Calculated properties

According to r2SCAN+rVV10, Ag3AsSe4 in Pmn21 has a mean atomic volume of 25 Å3/atom.